First-principles data

compound; symmetry; system; functional; remark; result; measured
Y4ZrRuRhN; C2, monoclinic; spin-orbit: if heavy; r2SCAN; -; ρ(300 K) for 8 nm × 8 nm wire (r2SCAN, SOC-corrected where applicable) 167.9 micro-ohm cm; -
sodium trichlorostannate; R3c, rhombohedral; -; r2SCAN+rVV10; -; E_f -1.56 eV per atom; -
BiNbO4; Pnna; (010) surface; r2SCAN; -; ionization potential (IP) 5.57 eV; -
Al2IrO6; P42/mnm, tetragonal; -; r2SCAN; -; E_f -2.13 eV per atom; -
chromium orthoniobate; I41md, tetragonal; -; r2SCAN+U; -; "mass density 5.30 g cm⁻³; energy relative to competing phases 8 meV atom⁻¹"; -
Fe2Sb2O(CO2)2F14; P1, triclinic; -; r2SCAN+U+rVV10; -; "shear modulus μ 8 GPa; Young modulus 20 GPa"; -
1T-germanium disulphide; -; carriers: electrons; full matrix elements in PBEsol, on HSE06's bands; -; mobility of electrons from a full-matrix-element calculation 130 cm²/Vs; -
HfTiTa2Al3; P-6m2; -; r2SCAN; -; "fully quasi-harmonic mean linear thermal expansivity at room temperature computed with r2SCAN 7.9 10⁻⁶/K; fraction of the positive contribution to thermal expansion canceled by modes with negative Grüneisen parameters at room temperature (r2SCAN) 0.00 %"; -
Mn2FeC; P21/c, monoclinic; -; r2SCAN; -; "mass density 7.16 g cm⁻³; energy relative to competing phases 121 meV atom⁻¹; cohesion energy 4.62 eV per atom; density of states at the Fermi level 0.49 per eV per atom"; -
In3S4; Fd-3m, cubic; -; r2SCAN+rVV10, from the Fermi surface; -; mean plasma frequency 3.64 eV; -
KSnS2; R-3m, rhombohedral; -; r2SCAN; -; bulk modulus B 40 GPa; -
boron nitride; P-6m2, hexagonal; -; r2SCAN; -; "mass density 2.22 g cm⁻³; energy relative to competing phases -1220 meV atom⁻¹; cohesion energy 6.87 eV per atom"; "BN (cubic (c-BN), F-43m): density = 3.49 g/cm³; BN (phase not stated): cohesive energy = 6.68 eV per atom (heats of formation)"
lutetium tritelluride; Cmcm, orthorhombic; -; r2SCAN+rVV10; -; bulk modulus B 48 GPa; -
Ca2Cu3Zn8Al6(001); P-1, triclinic; -; r2SCAN; -; E_surf 1.12 J m-2; -
LaTh4GaAs4; I4/m, tetragonal; -; r2SCAN+rVV10; -; magnetization M 0.00 μB/atom; -
SrY2Te3; P63/mmc, hexagonal; start: r²SCAN; G0W0 from r2SCAN; -; "inelastic lifetime τ of 2 eV electrons in the G0W0 approximation 3.2 fs; G0W0 electron inelastic mean free path at 2 eV 0.8 nm; G0W0 electron inelastic mean free path at 5 eV 0.5 nm"; -
Mg3MnO4; Cmmm, orthorhombic; temperature: 300; r2SCAN+U; without scattering by spins; "phonon thermal conductivity κph in the direction where it is highest, from the Boltzmann equation with r2SCAN+U at room temperature 22.12 W/(m K); orientation-averaged κph at room temperature with all elements monoisotopic (Boltzmann transport, r2SCAN with a Hubbard U correction) 20.05 W/(m K); BTE-calculated LTC along the a axis at room temperature using r2SCAN+U 16.98 W/(m K); lattice thermal conductivity along the b axis at room temperature (BTE, r2SCAN+U) 19.07 W/(m K); κL along c at room temperature (r2SCAN+U, phonon BTE) 22.12 W/(m K)"; -
NaCo2As2; I4/mmm; -; r2SCAN; -; "mass density 5.72 g cm⁻³; energy relative to competing phases -6 meV atom⁻¹; cohesion energy 3.55 eV per atom; density of states at the Fermi level 0.39 per eV per atom"; -
Mg2PtHg; Fm-3m; (111) surface; r2SCAN; -; vacuum work function 4.18 eV; -
LiVN2(102); I-42d, tetragonal; -; r2SCAN; may be polar; E_surf 1.85 J m-2; -
TiVB2; Amm2, orthorhombic; -; r2SCAN; -; electrical resistivity at 300 K 13.9 micro-ohm cm; -
NbRhGe; F-43m, cubic; -; HSEsol; -; "theoretical direct band gap 1.68 eV; mass density 8.80 g cm⁻³; energy relative to competing phases 46 meV atom⁻¹"; -
CdZnSb3As; P21/c, monoclinic; -; r2SCAN's bands fitted to HSE06's (with spin-orbit coupling); -; HSE06+SOC band gap of the bands used 0.81 eV; -
Li2MgSi4Se2S2; P-3m1; -; r2SCAN+rVV10; -; volume per atom 20.1 Å3/atom; -